Calculated properties

TiVO4 in P-421m / GGA-PBE / volume 10.3 Å³ per atom
RuMo in P-6m2 / r²SCAN / volume 14.6 Å³ per atom
NbZrSrBaO6 in F-43m, +1.6% biaxial strain parallel to (110) / GGA-PBEsol / volume 14.0 Å³ per atom
RhPtCoRu in P4mm / GGA-PBEsol / volume 13.1 Å³ per atom
ScGaS3 in P3m1, at 0.5 GPa / PBE+D3(BJ) / volume 20.7 Å³ per atom
AlScTe2H2 in Pmm2, at p = 4 GPa / GGA-PBE / volume 16.9 Å³ per atom
IrCo in P4mm / PET-OMat-S (machine-learned potential) / volume 12.8 Å³ per atom
B4AlNP4 in R3m / SevenNet-0 (machine-learned potential) / volume 11.5 Å³ per atom
MoHfS4 in Pm / PBE+D3(BJ) / volume 18.8 Å³ per atom
Pd2Ge in P63/mmc / GGA-PBE / volume 15.5 Å³ per atom
PbZr2O3 in P-6m2, at p = 6 GPa / PET-OMat-S (machine-learned potential) / volume 14.0 Å³ per atom
Cd6S2SeTe3 in Cm, +2% biaxial strain in the (001) plane / Stillinger-Weber (force field) / volume 30.4 Å³ per atom
TaSbO5 in I4mm, at p = 2.5 GPa / PET-OMat-S (machine-learned potential) / volume 18.5 Å³ per atom
Ca2SrP2O8 in R-3m, +3.6% uniaxial strain along [0001] / r2SCAN+rVV10 / volume 11.9 Å³ per atom
Zr3Ge3N8 in R3, +2.4% biaxial strain parallel to (0001) / GGA-PBE / volume 14.1 Å³ per atom
Pb2Ti2P3F3 in Pmmm, -4.5% biaxial strain in the (001) plane / GGA-PBEsol / volume 16.3 Å³ per atom